Simulation summary

Within the RPA on the spins' coupling (on r2SCAN+U's orbitals), Ac2CuFeO6 in I4/m is found to have a lead of parallel spins by the RPA of -508 meV per magnetic atom.